DFT-r2SCAN run on ScCrAs2 (space group R-3m) finished: electric field gradient (EFG) Vzz at scandium nuclei = 0.71 ×10²¹ V/m², Sc quadrupolar asymmetry parameter ηQ = 0.00, absolute value of eQV_zz/h at the scandium nucleus = 3.80 MHz, max. NQR freq. (Sc) = 0.814 MHz, electric field gradient (EFG) Vzz at chromium nuclei = 1.67 ×10²¹ V/m², Cr quadrupolar asymmetry parameter ηQ = 0.00
DFT-r2SCAN run on SrMgAl (space group Imma) finished: spectral reflectance R(λ) at 450 nm = 55 %, spectral reflectance R(λ) at 550 nm = 62 %, spectral reflectance R(λ) at 633 nm = 64 %, spectral reflectance R(λ) at 650 nm = 64 %
r²SCAN+rVV10 run on Na2PuZrTe4 (space group P2/m) finished: occupied Te 5s band center relative to the Fermi level = -11.45 eV, 5p-projected electron count per Te site in the occupied bands = 4.6, occupied Te 5p band center relative to the Fermi level = -3.06 eV
DFT-r2SCAN run on Zr9Ir7In14 (space group Fm-3m) finished: total ms (with SOC) = 0.13 μB per formula unit
r²SCAN+rVV10 run on Ca2Ag2US6 (space group C2/m) finished: electron DOS mass mde = 22 m0, CB effective density of states at room temperature = 2.6e+21 cm^-3, splitting between the lowest and second-lowest conduction bands = 0.30 eV, hole effective mass = 0.86 m0, mh* (DOS) = 1.2 m0, Nv at room temperature = 3.4e+19 cm^-3
r²SCAN+rVV10 run on MgAl2Te3Se (space group P1) finished: bulk modulus −V(∂P/∂V) = 33.2 GPa
DFT-r2SCAN run on Rh6Al5Si (space group Immm) finished: spectral reflectance R(λ) at 450 nm = 40 %, spectral reflectance R(λ) at 550 nm = 43 %, spectral reflectance R(λ) at 633 nm = 48 %, spectral reflectance R(λ) at 650 nm = 49 %
DFT-r2SCAN run on Ta6MnAl (space group Pm-3) finished: imaginary dielectric function ε2 (interband only) at 3 eV = 15, imaginary dielectric function ε2 (interband only) at 5 eV = 11
DFT-r2SCAN run on Cs2RbRhF6 (space group Fm-3m) finished: energy above the ground-state hull = 0.0 meV/atom, E_coh per atom = 3.92 eV per atom, ρ_calc = 4.77 g/cm3
DFT-r2SCAN run on Ba2Ag5CmS6 (space group C2/m) finished: 4d-projected electron count per Ag site in the occupied bands = 9.8, centroid of the occupied Ag 4d PDOS (E_VBM = 0) = -3.59 eV, 5p-projected electron count per Ba site in the occupied bands = 6.0, centroid of the occupied Ba 5p PDOS (E_VBM = 0) = -12.71 eV, number of electrons in occupied 6d states per curium atom = 1.9, number of electrons in occupied 5f states per curium atom = 7.2
DFT-r2SCAN run on Sr2Ag3InSn4 (space group P-4m2) finished: mean Bader effective charge QB of Sr = 1.42 e, mean Bader effective charge QB of Ag = -0.53 e, mean Bader effective charge QB of In = 0.12 e, mean Bader effective charge QB of Sn = -0.35 e
r²SCAN+rVV10 run on C16H8Ag2F6N2O4 (space group C2/c) finished: energy above the ground-state hull = 271 meV/atom, E_coh per atom = 5.13 eV per atom, ρ_calc = 2.53 g/cm3
r²SCAN+rVV10 run on AgCu2AsTe4 (space group I-42m) finished: imaginary dielectric function ε2 (interband only) at 0.5 eV = 44, imaginary dielectric function ε2 (interband only) at 0.75 eV = 27, imaginary dielectric function ε2 (interband only) at 1 eV = 12, imaginary dielectric function ε2 (interband only) at 1.25 eV = 8.1, imaginary dielectric function ε2 (interband only) at 1.5 eV = 6.2, imaginary dielectric function ε2 (interband only) at 2 eV = 14
r²SCAN+rVV10 run on C2H12Cl6N6Sn (space group C2/c) finished: 5s-projected electron count per Sn site in the occupied bands = 1.1, centroid of the occupied Sn 5s PDOS (E_VBM = 0) = -8.02 eV, 5p-projected electron count per Sn site in the occupied bands = 1.1, centroid of the occupied Sn 5p PDOS (E_VBM = 0) = -3.29 eV, 2p-projected electron count per C site in the occupied bands = 1.8, centroid of the occupied C 2p PDOS (E_VBM = 0) = -6.05 eV
DFT-HSE06 run on LaNb7O12 (space group P2_1/c) finished: calculated direct gap Eg^dir = 1.21 eV, calculated band gap including spin-orbit coupling = 1.21 eV
DFT-r2SCAN run on CoIn (space group P6/mmm) finished: imaginary dielectric function ε2 (interband only) at 0.5 eV = 32, imaginary dielectric function ε2 (interband only) at 0.75 eV = 22, imaginary dielectric function ε2 (interband only) at 1 eV = 28, imaginary dielectric function ε2 (interband only) at 1.25 eV = 33, imaginary dielectric function ε2 (interband only) at 1.5 eV = 28, imaginary dielectric function ε2 (interband only) at 2 eV = 18
DFT-r2SCAN run on MgAg6Ga (space group P4/mmm) finished: electric field gradient (EFG) Vzz at magnesium nuclei = -0.33 ×10²¹ V/m², Mg quadrupolar asymmetry parameter ηQ = 0.00, absolute value of eQV_zz/h at the magnesium nucleus = 1.60 MHz, max. NQR freq. (Mg) = 0.479 MHz, electric field gradient (EFG) Vzz at gallium nuclei = 0.63 ×10²¹ V/m², Ga quadrupolar asymmetry parameter ηQ = 0.00
DFT-r2SCAN run on Hf2Mn3Ge (space group P6_3/mmc) finished: maximum spin moment within an atomic sphere = 3.15 μB, min E(other magnetic orders) − min E(altermagnetic orders) = -101 meV per magnetic atom
DFT-r2SCAN run on SrPt2AlSn (space group P4/nmm) finished: product of resistivity and electron mean free path along the least favourable axis = 28.0 ×10⁻¹⁶ Ω m²
DFT-r2SCAN run on LaNiPdGe2 (space group I-4m2) finished: absolute value of eQV_zz/h at the nickel nucleus = 1.98 MHz, max. NQR freq. (Ni) = 0.991 MHz, electric field gradient (EFG) Vzz at palladium nuclei = 2.21 ×10²¹ V/m², Pd quadrupolar asymmetry parameter ηQ = 0.00, absolute value of eQV_zz/h at the palladium nucleus = 35.3 MHz, max. NQR freq. (Pd) = 10.6 MHz
DFT-r2SCAN run on La2VIr3P4 (space group P-4m2) (remark: metallic, and in good metals electrons carry most of the heat) finished: K/μ = 2.05, speed of sound (longitudinal) = 5.15 km s⁻¹, transverse speed of sound = 2.80 km s⁻¹, Debye-averaged speed of sound = 3.12 km s⁻¹, θ_Debye = 359 K, amorphous limit of the lattice thermal conductivity = 0.89 W/m·K
DFT-HSE06 run on CsUTe2Cl (space group P21/m) finished: calculated Eg = 1.54 eV
DFT-r2SCAN run on MgTi (space group Cmme) finished: real part of the dielectric function at 633 nm = -1.5, ε2 at 633 nm = 32
r²SCAN+rVV10 run on EuInCl3 (space group Cmcm) finished: 5d-projected electron count per Eu site in the occupied bands = 0.9, centroid of the occupied Eu 5d PDOS (E_VBM = 0) = -5.70 eV, 4f-projected electron count per Eu site in the occupied bands = 7.0, centroid of the occupied Eu 4f PDOS (E_VBM = 0) = -0.12 eV, 5s-projected electron count per In site in the occupied bands = 1.9, centroid of the occupied In 5s PDOS (E_VBM = 0) = -4.61 eV